DFT results

Compound  System  Functional  Remark  Bader partial charge on the reacting Al atom in the transition-state structure [e]  Bader partial charge on the reacting F atom in the transition-state structure [e]  Bader partial charge on the reacting Hf atom in the transition-state structure [e]  Bader partial charge on the reacting Cl atom in the transition-state structure [e]
amorphous Al<sub>2</sub>O<sub>3</sub> slab terminated by 7.2 F per nm²  reaction F* + HfCl4 → Cl* + HfFCl3, 1.11 nm² surface unit cell  r²SCAN+rVV10  one patch of a glass that a learned potential made; other bonds change too; the saddle may be that of another motion; the slab has a lower form  2.57  -0.74  2.51  -0.80